First-principles data

Within PBEsol ΔSCF on r²SCAN+rVV10 geometries, a surface Ta atom (bonded to H and 5 N; 0.5 Å below the adsorbate-free surface's top heavy atom) beside reacted HCl (split into Cl (on Ta) and H (on Ta)) on bare, distorted (100) surface of cubic TaN (surface coverage 0.65 nm⁻²) (remark: its lab check passed, but had no case like this; the thin slab distorts; the surface is metastable, as it has a lower form; the slab is probably too thin, so it may be 0.4 eV off; other products may be lower) is found to have a core-level Ta 4f7/2 binding-energy shift (relative to the substrate's own line) of -0.38 eV.